hexagonal NaS7SiY3 [#173] by DFT-r2SCAN → no 2.494, refractive index nc (E ∥ c) 2.525
La2Si4CN6 [Pnma], electrons by r²SCAN with spin–orbit coupling → 300 K Seebeck coefficient when doped to 1e+18 carriers per cubic centimeter -564 μV/K, 300 K Seebeck coefficient when doped to 1e+19 carriers per cubic centimeter -367 μV/K, 300 K Seebeck coefficient when doped to 1e+20 carriers per cubic centimeter -179 μV/K, 300 K Seebeck coefficient when doped to 1e+21 carriers per cubic centimeter -45 μV/K
monoclinic C8H14O12Sr2 [#14] by r²SCAN+rVV10 → mass-specific isochoric heat capacity at 298 K 0.872 J/g·K
orthorhombic cesium gallium bromide (CsGaBr4) [#62] by DFT-HSE06 → electronic dielectric constant 2.88, refractive index n 1.70, double refraction 0.007, optical reflectivity at photon energies below Eg 0.067, αe 20.2 Å³ per formula unit
Mn3Pt [P-4m2], at 600 K by DFT-r2SCAN (remark: metallic, and in good metals electrons carry most of the heat; by PBEsol, their part is 8.2 W/(m K) at 300 K; the lattice part leaves out scattering by electrons, so may be too high) → lattice component of thermal conductivity (κl) 3.3 W/(m·K), monoisotopic lattice thermal conductivity 3.3 W/(m·K), phonon thermal conductivity κph in grains of size 100 nm 2.9 W/(m·K), lattice thermal diffusivity (D_lat) 1.2 mm²/s, volumetric heat capacity at constant volume 2.80 MJ/(m³ K), heat-capacity-weighted phonon–phonon linewidth in per cent of frequency 2.9
hexagonal strontium copper zinc phosphide (Sr2CuZn2P3) [#194], holes by HSE06 with spin–orbit coupling → 600 K Seebeck coefficient when doped to 1e+18 carriers per cubic centimeter 552 μV/K, 600 K Seebeck coefficient when doped to 1e+19 carriers per cubic centimeter 356 μV/K, 600 K Seebeck coefficient when doped to 1e+20 carriers per cubic centimeter 168 μV/K
cubic lanthanum indium fluoride (LaInF6) [#225], CB electrons by r²SCAN with spin–orbit coupling → maximum S²σ/τ at room temperature 3.5 ×10¹⁰ W/(m K² s), maximum S²σ/τ at 600 K 8.8 ×10¹⁰ W/(m K² s), maximum S²σ/τ at 900 K 12 ×10¹⁰ W/(m K² s)
rhombohedral zinc scandium gallium oxide (Zn3ScGaO6) [#160] by DFT-r2SCAN → r.m.s. amplitude of thermal vibration of O along the c-axis at T = 298 K 0.079 Å, rms thermal displacement of O atoms normal to the c axis at 298 K 0.076 Å
orthorhombic CaH4N12P6 [#64] by DFT-r2SCAN → highest phonon frequency ω_max 3433 cm⁻¹, highest zone-center longitudinal optical phonon frequency 3418 cm⁻¹, phonon band centre 796 cm⁻¹, Debye characteristic temperature from the first moment of the phonon spectrum 1527 K, largest phonon band gap 2017 cm⁻¹, energy of zero-point lattice vibrations 148.0 meV per atom
orthorhombic BCCl2NSr3 [#62], temp. 300 K by DFT-r2SCAN → lattice contribution to the thermal conductivity parallel to a 0.82 W/(m·K), phonon thermal conductivity along b 3.0 W/(m·K), LTC along the c-axis 1.2 W/(m·K)
orthorhombic ClErS [#59], CB electrons by DFT-HSE06 → 300 K Seebeck coefficient when doped to 1e+18 carriers per cubic centimeter -564 μV/K, 300 K Seebeck coefficient when doped to 1e+19 carriers per cubic centimeter -372 μV/K, 300 K Seebeck coefficient when doped to 1e+20 carriers per cubic centimeter -209 μV/K, 300 K Seebeck coefficient when doped to 1e+21 carriers per cubic centimeter -78 μV/K
hexagonal Ge3O9RbTa [#188] by DFT-r2SCAN (remark: signs depend on the cell's orientation) → e22 component of the piezoelectric stress tensor -0.02 C/m2